{"compound": "HfOTi₂", "space_group": "Cmmm", "system": "(100) face, 9.2 Å slab", "method": "DFT (r2SCAN)", "γ_surf [J/m²]": 2.0}